Q: What does r2SCAN meta-GGA give for the hydrogen–magnesium complex (H_i–Mg_Ga) in zinc-blende GaAs in F-43m (charge 0, Cs symmetry, atom: the defect's H, with 1 As and 1 Mg as neighbours) (remark: the cell may be too small)?
A: The bond angle As-H-Mg is 146 degrees.